B₂NP (P3m1, No. 156) (external pressure of 2 GPa) was studied in rev-vdW-DF2, where its lattice parameter a equals 2.702 Å, its c equals 18.37 Å, its ρ_calc equals 2.857 g/cm^3 and its average distance from each atom to its closest neighbor equals 1.689 Å.
Within DFT (PBE), ordered Al₀.₂₅Ga₀.₇₅N (P3m1, No. 156) is found to have a formation energy from the elements of -0.63 eV atom⁻¹.
Within MACE-MPA-0 (machine-learned potential), SrHfFe2Ga10 (Pmmm) (remark: without LO-TO splitting) is found to have a highest optical phonon frequency at Γ of 265 1/cm.
GdAgAl₃ (I4mm, No. 107) was studied in DFT (PBEsol), where its ρ_calc equals 5.901 g/cm^3, its average distance from each atom to its closest neighbor equals 2.632 Å, its lattice parameter a equals 4.177 Å, its c equals 11.16 Å and its average of the 5 shortest interatomic distances from the Ag site equals 2.541 Å.
A 2D form of C (carbon) (uniaxial strain of +1% in the sheet plane, transverse to the shortest primitive vector, no Poisson relaxation) was studied in HSE06 hybrid DFT, where its calculated band gap equals 0.00 eV.
Within HSEsol, pyrite-type zinc diselenide is found to have a calculated band gap of 1.60 eV.
Within DFT (PBEsol), BaGe (barium monogermanide) (Cmcm, No. 63) (in the unit cell of BaPb) is found to have an average distance from each atom to its closest neighbor of 3.205 Å and an average of the 2 shortest interatomic distances from the Ge site of 2.840 Å.
Within SevenNet-l3i5 (machine-learned potential), Ta₂CrC₃ (C2/m, No. 12) is found to have an arithmetic mean of the Voigt and Reuss shear moduli of 143.9 GPa and a VRH Young's modulus of 370.6 GPa.